PBEsol on rescaled r2SCAN geometries run on aluminum (Fm3̄m), Ti–Ti solute pair (both atoms on Al lattice sites), 108-atom host supercell (remark: not checked against measurements; takes r2SCAN's k-mesh correction, which is too large for this functional; only an order of magnitude, with no vibrational entropy) finished: common logarithm of the equilibrium pair formation constant at 100 °C (pairs over the product of unbound solutes, each normalised per host atom, at infinite dilution) = 2.2, common logarithm of the equilibrium pair formation constant at 400 °C (pairs over the product of unbound solutes, each normalised per host atom, at infinite dilution) = 1.6
r2SCAN run on copper (Fm3̄m), pair of substitutional ruthenium (replacing copper) and interstitial oxygen atoms, 108-atom host supercell (remark: not checked against measurements; only an order of magnitude, with no vibrational entropy) finished: common logarithm of the equilibrium pair formation constant at 100 °C (pairs over the product of unbound solutes, each normalised per host atom, at infinite dilution) = 1.6, common logarithm of the equilibrium pair formation constant at 400 °C (pairs over the product of unbound solutes, each normalised per host atom, at infinite dilution) = 1.6
r2SCAN run on molybdenum (Im3̄m), pair of substitutional aluminum (replacing molybdenum) and interstitial carbon atoms, 108-atom host supercell (remark: not checked against measurements; the interaction reaches far, so further shells and periodic images may matter; only an order of magnitude, with no vibrational entropy) finished: common logarithm of the equilibrium pair formation constant at 100 °C (pairs over the product of unbound solutes, each normalised per host atom, at infinite dilution) = 6.5, common logarithm of the equilibrium pair formation constant at 400 °C (pairs over the product of unbound solutes, each normalised per host atom, at infinite dilution) = 3.7